DFT results

A Si atom (bonded to 3 C and Cl) of intact adsorbed SiMe3Cl on clean amorphous Al2O3 surface (areal coverage of 0.90 per square nanometer) was studied in r2SCAN+rVV10 (remark: one small patch, and a learned potential made the glass; at best metastable, as a reacted form is lower), where its shortest Si–C bond length equals 1.84 Å, its longest Si–C bond equals 1.86 Å, its bond length d(Si-Cl) equals 2.16 Å and its height above the topmost non-hydrogen atom of the adsorbate-free surface equals 2.6 Å.